Computed values

A vacancy on the C sublattice of 4H-SiC (4H polytype, quasicubic carbon site, +2 charge state, defect density 1 × 10²⁰ cm⁻³, without phonon-electron scattering, orientational average) was studied in r2SCAN + T-matrix and Boltzmann transport (remark: this method missed its lab check on dopants that give free carriers; the defect's scattering is probably a little low; a lower structure may have been missed; this charge state may not be the stable one), where its relative reduction in κph (300 K) equals 56 % and its extra thermal resistivity at T = 300 K equals 3.0 m K/kW.